- ZrPtS₄ [P1̄, No. 2]: LDA harmonic mean of the directional hole effective masses 0.856 m_e
- GaNbO₄ [C2/m, No. 12], uniaxial strain ∥ [100]: +1.5%: r2SCAN (remark: doubtful) harmonic mean of the directional hole effective masses 2.423 m_e